Calculated properties

compound; case; method; remark; result
β-Si3N4 (0001) surface without adsorbates; "N atom (bonded to 2 C and Si, and to Si of the surface; N-C 1.51 to 1.52 Å, N-Si 1.93 Å, N-surface Si 1.86 Å) of intact adsorbed SiH2(NEt2)2, coverage = 0.67/nm2"; PBEsol ΔSCF on r2SCAN+rVV10 geometries; "its lab check passed, but had no case like this; the surface is metastable, as it has a lower form; partly dissociated, with a bond stretched by over 18%; at best metastable, as a reacted form is lower"; "N 1s BE (vs. E_vac of the adsorbate-free surface, one-point calibration to experiment) 405.28 eV; N 1s binding energy shift relative to the substrate peak 2.47 eV"
fluorinated (001) surface of monoclinic HfO2 with a bridging F coverage of 7.6 nm⁻²; "N atom (in H6NSi2; bonded to 2 Si, and to Hf of the surface) of reacted trisilylamine (split into H6NSi2 (on Hf) and SiH3 (on O)), coverage = 0.95/nm2"; PBEsol ΔSCF on r2SCAN+rVV10 geometries; "its lab check passed, but had no case like this; one of several forms of this termination; the surface is metastable, as it has a lower form; other products may be lower"; N 1s BE (vs. E_vac of the adsorbate-free surface, one-point calibration to experiment) 402.46 eV
α-cristobalite SiO2(101) with 4.9 NH2 per nm²; "surface N atom (bonded to 2 H and Si, and to Zr of the adsorbate; 0.4 Å below the adsorbate-free surface's top heavy atom) beside the adsorbed product of the step N-H* + Zr(NMe2)4 → N-Zr(NMe2)3* + HNMe2, coverage 0.61 per nm²"; PBEsol ΔSCF on r2SCAN+rVV10 geometries; "its lab check passed, but had no case like this; one of several forms of this termination; the surface is metastable, as it has a lower form; the product may have lower forms"; N 1s BE (vs. E_vac of the adsorbate-free surface, one-point calibration to experiment) 403.29 eV
OH-terminated m-ZrO2(001) (7.5 bridging OH nm⁻²); "N atom (in C9H24N3Zr; bonded to 2 C and Zr, and to Zr of the surface) of the adsorbed product of the step O-H* + Zr(NEtMe)4 → O-Zr(NEtMe)3* + HNEtMe, coverage = 0.93/nm2"; PBEsol ΔSCF on r2SCAN+rVV10 geometries; "its lab check passed, but had no case like this; the product may have lower forms"; N 1s BE (vs. E_vac of the adsorbate-free surface, one-point calibration to experiment) 402.72 eV
bare GaN(10-10); "surface N atom (bonded to 3 Ga, and to Si of the adsorbate; 0.1 Å above the adsorbate-free surface's top heavy atom) beside reacted SiHMe3 (split into C2H7Si (on N) and CH3 (on Ga)), coverage 1.01 per nm²"; r2SCAN ΔSCF on r2SCAN+rVV10 geometries; "its lab check passed, but had no case like this; other products may be lower"; "N 1s BE (vs. E_vac of the adsorbate-free surface, one-point calibration to experiment) 402.36 eV; N 1s binding energy shift relative to the substrate peak 0.57 eV; ΔBE_initial(N 1s) vs. substrate peak 0.24 eV; final-state (screening) contribution to the N 1s binding energy shift from the substrate line 0.33 eV"
AlN(10-10), with one NH2 on each top Al and one H on each top N; "N atom (in C2H8AlN2; bonded to 2 H and N; accepting an H bond from N) of the adsorbed product of the step N-AlEt2* + N2H4 → N-AlEt(NHNH2)* + C2H6 (earlier: AlEt3 monomer binds at N-H and loses Et as C2H6), coverage 1.08 per nm²"; HSE06 ΔSCF on r2SCAN+rVV10 geometries; "its lab check passed, but had no case like this; the product may have lower forms"; "N 1s BE (vs. E_vac of the adsorbate-free surface, one-point calibration to experiment) 404.08 eV; N 1s binding energy shift relative to the substrate peak 3.14 eV"